- beta-Si$_3$N$_4$ (P6$_3$/m), rhodium interstitial defect, most favourable atomic arrangement for each defect charge: DD-r²SCAN (remark: the supercell may bias an open shell's anisotropy; not checked against measurements) gradient of formation energy against tensile biaxial strain, (001) plane, charge +1, p-type limit (E$_F$ at VBM) -100 meV/%, strain derivative of the defect formation energy under uniaxial tension along [100], charge state +1, Fermi level at the VBM -29 meV/%
- amorphous In-Ga mixed oxide with a molar In-to-Ga ratio of 2:1, Ga atom (bonded to 4 O; 2.86 Å from the defect) at interstitial H (charge -1; as H on metal; nearest metals Ga at 1.5 Å, Ga at 2.6 Å, Ga at 2.9 Å, In at 2.9 Å and In at 3.3 Å): HSE06 on r²SCAN geometries (remark: such values missed their lab check; a learned potential made the glass; usually not the lowest form at this charge; includes a lasting rearrangement of the glass; the sign means little, as η is near 1) ⁷¹Ga NMR quadrupolar coupling parameter C_Q -14.7 MHz